{"formula": "FeLuPoO6", "sg": "P-31c", "xc": "r2SCAN+U", "magnitude of ms(Fe) with SOC [μB]": 4.02}